intermetallic Y6CoPt2 (P21/c)
functional: r2SCAN
shortest Y–Co distance: 2.59 Å
shortest Y–Pt distance: 2.82 Å

intermetallic MnCo4Ga3 (Pmmm)
functional: r2SCAN
shortest Co–Ga distance: 2.43 Å
shortest Mn–Co distance: 2.48 Å